Simulation summary

Compound & Space group & Case & measured & Functional & Calculated minimum direct energy gap [eV] \\
\hline
CaZnSe2 & P3m1 & - & - & WC & 1.337 \\
rock-salt LiCl & Fm-3m & - & band gap 9.5 eV (rock-salt, approximate) & GW (G0W0@PBE) & 9.160 \\
rock-salt SrS & Fm-3m & +1.5% biaxial strain in the (001) plane & unstrained SrS (NaCl structure, Fm-3m): smallest direct gap 4.83 eV (2 K, at X) & GW (G0W0@PBE) & 4.448 \\
TiSiC2 & P3m1 & -1% [0001] uniaxial strain & - & DFT-PBEsol & 1.047 \\
phase III potassium nitrate & - & at 8 gigapascals & - & HSE06@PBE & 5.083 \\
2H-CuInO2 & P63/mmc & - & - & GW (G0W0@PBE) & 1.883 \\
YScGaN3 & P3m1 & at the lattice parameters of YScInN3 & - & DFT (LDA) & 1.830 \\
ZrSiC2 & R3m & - & - & HSE06@PBE & 1.813 \\
AlB3N4 & P-43m & - & - & DFT-PBE & 3.600 \\
rock-salt CaSe & Fm-3m & - & smallest direct gap 4.9 eV (NaCl type, single crystal, 2 K, direct gap at X point) & GW (G0W0@PBE) & 4.628 \\
wurtzite AlN & P63mc & +2.4% uniaxial strain along [1-100], other dimensions held & unstrained AlN (wurtzite, P63mc): band gap 6.23 eV (direct) & PBEsol0 & 5.924 \\
B1 lead sulfide & - & +3.6% biaxial strain parallel to (001) & unstrained PbS (rocksalt, Fm-3m): smallest direct gap 0.41 eV (300 K) & DFT-PBE & 0.630 \\